At the r²SCAN level, Sr₈Mn₂PtN₈ (No. 12) shows a volume of 18.9 Å³ per atom. According to r²SCAN, VCrPd₄ (No. 123) has a volume of 14.4 Å³ per atom. At the r²SCAN level, Sr3Cu8Zn3 (Immm) shows a volume of 18.7 Å³ per atom. According to r²SCAN, LaZnGe₂ (No. 11) has a volume of 21.5 Å³ per atom. At the r²SCAN level, Pd₃PtGa₄ (No. 146) shows a volume of 14.8 Å³ per atom. At the r²SCAN+rVV10 level, LaY₄Te₅ (No. 71) shows a volume of 29.9 Å³ per atom. According to r²SCAN, Y₂Ir₂In₃ (No. 12) has a volume of 21.7 Å³ per atom. At the r²SCAN level, Sc₄AgAl₃ (No. 47) shows a volume of 19.5 Å³ per atom. According to r²SCAN+rVV10, BeAsBr (No. 63) has a volume of 21.8 Å³ per atom. At the r²SCAN level, Ag₂HgSnF₈ (No. 10) shows a volume of 16.2 Å³ per atom. According to r²SCAN, La₂MgH₈ (No. 71) has a volume of 10.7 Å³ per atom. At the r²SCAN level, MgCoGe2 (Cmcm) shows a volume of 15.1 Å³ per atom.